Computed values

Calculations on Mg₄Ni₅Sn₆ (Cm) with HSE yield a near-Fermi-level density of states (DOS, window half-width ≈ 0.4 eV) of 0.354 states/eV per atom.

With HSE03, we obtain for the TaIr₂ (001) surface (I4₁/amd) (12.0 Å film) a near-Fermi-level density of states (DOS, window half-width ≈ 0.2 eV) of 0.478 states/eV per atom.

With r²SCAN, we obtain for a neutral Cd-on-Zn antisite (site 2 of 2) in CdZn5O6 (P31m) (36-atom cell, from the pure elements) a formation enthalpy of 1.04 eV.

Calculations on CrMnRh₆ (P4/mmm) with optB86b-vdW yield a near-Fermi-level density of states (DOS, window half-width ≈ 0.4 eV) of 1.004 states/eV per atom, a spin polarization ratio near the Fermi energy of 30.48 % and a maximum atom-resolved spin moment of 2.881 Bohr magnetons.

Calculations on NaAgCdSe2 (P3m1) with OFR2 (remark: doubtful: it includes the strain energy of another functional's geometry) yield a ΔH_f of -0.65 eV/atom.

Calculations on a sheet of TaSn2S4Se2 with HSE yield a near-Fermi-level density of states (DOS, window half-width ≈ 0.4 eV) of 0.171 states/eV per atom.

With DD-RSH-CAM+SOC, we obtain for As substituting for Sb in InAl3Sb4 (I-42m) (6.25% As) a calculated largest eigenvalue gap in the neighborhood of the Fermi level of 1.235 eV and a calculated energy gap between occupied and unoccupied states of 1.235 eV.

With HSE, we obtain for the (100) surface of ZrNbNO3 (P21) (5.0 Å film) a calculated bandgap of 3.59 eV.

Calculations on BaSrMgPd (R3m) with MACE-MPA-0 (machine-learned potential) yield an elastic constant C44 of 6.72 GPa, a Hill-averaged Poisson ratio of 0.355, an isotropic aggregate V_P of 2.558 km/s, a polycrystalline transverse sound velocity of 1.212 km/s and an elastic Debye temperature θ_D of 120.2 K.

Calculations on Ti on the Np site (Ti(Np)) in NpSi₃ (P4/mmm) (1 in 8) with GGA-PBEsol yield a ΔE_sub of 0.64 eV.

With BLYP, we obtain for the BaTiH₄ (11-20) surface (R-3m) (5.2 Å film) a vacuum work function of 0.98 eV.

Calculations on Mn on the Ti site (Mn(Ti)) in Ti₃Sn (Pm-3m) (1 in 24) with GGA-PBEsol yield a ΔE_sub of 0.77 eV.

Calculations on a sheet of Hf3Ti2Se10 (C2/m) (1 layer) with r2SCAN+D3(BJ)-ATM yield an electron affinity of 5.34 eV.

With r²SCAN, we obtain for neutral He at an interstitial site (Heᵢ) in Mg₄Zn₃ (P6/mmm) (42-atom cell) a near-Fermi-level density of states (DOS, window half-width ≈ 0.4 eV) of 0.289 states/eV per atom.

Calculations on the ZrNi₂Si (10-10) surface (P6₃/mmc) (10.2 Å film) with r²SCAN yield a near-Fermi-level density of states (DOS, window half-width ≈ 0.2 eV) of 0.742 states/eV per atom.

Calculations on Ti6MoWFe4 (I4/mmm) with MACE-MPA-0 (machine-learned potential) yield a shear modulus (VRH average) of 66.91 GPa, a VRH-averaged elastic modulus E of 178.7 GPa, a maximum phonon frequency at Γ (simulation cell) of 314.3 cm⁻¹, an E_mix (ref. Ti₃MoFe₂ and Ti₃WFe₂, both P4/mmm) of 1.102 meV/atom, a Hill-averaged Poisson ratio of 0.335 and an isotropic aggregate V_P of 5.890 km/s.

Calculations on a neutral vacant Ga site (Va(Ga)) (site 1 of 2) in ordered In₀.₃₇₅Ga₀.₂₅Al₀.₃₇₅N (Cmm2) (32-atom cell) with mBEEF (remark: doubtful: the cell, or its vacuum, may be too small for this result) yield a calculated largest eigenvalue gap in the neighborhood of the Fermi level of 0.821 eV and a calculated energy gap between occupied and unoccupied states of 0.821 eV.

Calculations on the ordered Mg₀.₂Cd₀.₈Se₀.₄Te₀.₆ (11-20) surface (R3m) (4.5 Å film) with r²SCAN yield an ionisation energy of 5.88 eV.

With r2SCAN+D3(BJ), we obtain for the MgTiZn₂ (110) surface (Fm-3m) (6.7 Å film) a vacuum work function of 4.46 eV.

Calculations on the Cu₈As (100) surface (I4/mmm) (7.7 Å film) with GGA-PBEsol yield an E_surf of 1.62 J/m^2.

Calculations on Mg₇CuSi₄ (Cm) (middle pair) with PBEsol+D3(BJ) yield a near-Fermi-level density of states (DOS, window half-width ≈ 0.4 eV) of 0.294 states/eV per atom.

With HSE, we obtain for VWMoPd (I4mm) a ΔH_f of -0.07 eV/atom.

With PET-MAD-S 1.6 (machine-learned potential), we obtain for P on the Te site (P(Te)) (site 1 of 4) in PtSTe (Pm) (1 in 8) (remark: doubtful: it includes the strain energy of another functional's geometry) a ΔE_sub of 0.34 eV.

Calculations on a neutral vacant Ga site (Va(Ga)) (5-fold site) in Ba₂CuGa₃Al₄ (P-4m2) (30-atom cell, from the pure elements) with GGA-PBEsol yield a formation enthalpy of 1.76 eV.